DFT results

Ti3Cu (space group Pm-3m, No. 221), (110)-plane biaxial strain: -0.5%
functional: PBEsol
remark: doubtful
strain normal to the (110) plane: 0.774 %

NpPd2Si2 (space group I4/mmm, No. 139), (110)-plane biaxial strain: +2.4%
functional: PBEsol
remark: not the ground state
strain normal to the (110) plane: -2.679 %

PbGe3 (space group P-4m2, No. 115), (110)-plane biaxial strain: -0.5%
functional: r2SCAN
strain normal to the (110) plane: 0.430 %

FePd4Ni4 (space group I4/mmm, No. 139), (110)-plane biaxial strain: -3%
functional: r2SCAN
strain normal to the (110) plane: 3.693 %

TaPd7 (space group I4/mmm), +3% biaxial strain in the (110) plane
functional: r2SCAN
strain normal to the (110) plane: -2.118 %

Zr4N2O5 (space group I4cm), +2% biaxial strain in the (110) plane
functional: r2SCAN
strain normal to the (110) plane: -1.531 %

Nb7Mo (space group P4/mmm, No. 123), (110)-plane biaxial strain: -1.5%
functional: r2SCAN
strain normal to the (110) plane: 2.135 %

Mn2Al (space group I4/mmm, No. 139), (110)-plane biaxial strain: +1%
functional: r2SCAN
strain normal to the (110) plane: -0.608 %

K4Cd4As2BiSb (space group I4mm, No. 107), (110)-plane biaxial strain: -1.2%
functional: HSE06
strain normal to the (110) plane: 0.527 %

Cs2HfBr5I (space group I4mm, No. 107), (110)-plane biaxial strain: +1%
functional: HSE06
strain normal to the (110) plane: -0.897 %

Pb4SnS3Se2 (space group I4/mmm, No. 139), (110)-plane biaxial strain: +3.6%
functional: r2SCAN
strain normal to the (110) plane: -0.678 %

Ba2ZnF6 (space group I4/mmm, No. 139), (110)-plane biaxial strain: -2%
functional: HSE06
strain normal to the (110) plane: 2.150 %